Compound; Space group; System; Method; Remark; Result
Os; P6_3/mmc; rhenium diffusion via vacancies, occupying the Os lattice site, associated with a missing Os atom; optB86b-vdW on r2SCAN geometries; not checked against measurements; "activation energy for migration within the (001) plane 3.11 eV; upper-bound activation energy for migration in three dimensions 3.23 eV; maximum saddle-point energy of the dopant-moving jumps, with the lowest dopant–vacancy pair as zero 3.01 eV; impurity–vacancy binding energy (positive if attractive) -0.03 eV"
NiSi2; Fm-3m; silicon diffusion via vacancies, matrix self-diffusion; PBEsol on r2SCAN geometries; "not checked against measurements; an upper bound; activation energies built on it missed their lab check"; barrier to long-range 3D migration 1.24 eV
diffusion of the pair of substitutional Ta and a vacancy on Si sites along the (114)[1-10] symmetric tilt grain boundary in C11b WSi2; -; -; RPBE; not checked against measurements; "migration barrier along [1-10] 2.57 eV; migration barrier along [22-1] 4.45 eV; lowest-direction migration energy relative to bulk 1.25 eV"
NbN; P-6m2; beryllium diffusion via vacancies, occupying the N lattice site, associated with a missing N atom; r²SCAN; "not checked against measurements; activation energies built on it missed their lab check"; "activation energy for migration within the (001) plane 3.31 eV; upper-bound activation energy for migration in three dimensions 5.73 eV; maximum saddle-point energy of the dopant-moving jumps, with the lowest dopant–vacancy pair as zero 0.61 eV"